[mBEEF] LiCNS (Pnma), neutral vacancy on the Li sublattice, 32-atom cell, from the pure elements (remark: doubtful: it includes the strain energy of another functional's geometry): defect formation enthalpy ΔHf = 3.86 eV
[r2SCAN+SOC] VPtB(001) surface (Cmcm), 4.4 Å film: work function φ = 4.92 eV